Simulation summary

InRh2Lu in No. 225 / r²SCAN+rVV10 / flat-surface absorptance averaged over the solar spectrum 44 % / LSPR quality factor −ε′/ε″ (λ = 633 nm) 0.46 / optical reflectance for 633 nm light 56 % / visible light transmission (VLT) at 10 nm film thickness 38 % / polarization-dependent reflectance difference (633 nm) 0 points / average interband ε2 from 800 to 2500 nm 39.6
1T-tantalum disulphide / r²SCAN+rVV10 / flat-surface absorptance averaged over the solar spectrum 55 % / LSPR quality factor −ε′/ε″ (λ = 633 nm) 0.12 / optical reflectance for 633 nm light 45 % / visible light transmission (VLT) at 10 nm film thickness 58 % / polarization-dependent reflectance difference (633 nm) 31 points / median-to-maximum ratio of the plasma frequencies along the three principal axes 1
Zr2CaS3 in No. 164 / r²SCAN+rVV10 / flat-surface absorptance averaged over the solar spectrum 45 % / LSPR quality factor −ε′/ε″ (λ = 633 nm) 0.00 / optical reflectance for 633 nm light 54 % / visible light transmission (VLT) at 10 nm film thickness 29 % / polarization-dependent reflectance difference (633 nm) 11 points
Li3TlN in P3m1 / r²SCAN+rVV10 / flat-surface absorptance averaged over the solar spectrum 44 % / LSPR quality factor −ε′/ε″ (λ = 1550 nm) 0.00 / optical reflectance for 1550 nm light 39 % / polarization-dependent reflectance difference (1550 nm) 10 points